Calculated properties

Formula	Space group	Theory	Result
LiAgPbO₃	#12	r2SCAN meta-GGA	energy of formation -1.05 eV/atom
PdSnF8	I4/mmm	r2SCAN+rVV10	net moment 0.00 μB/atom
Cs₂LiBiF₆	#225	r2SCAN meta-GGA	volume 17.6 Å³/atom
LiB2	P6/mmm	r2SCAN meta-GGA	net moment 0.00 μB/atom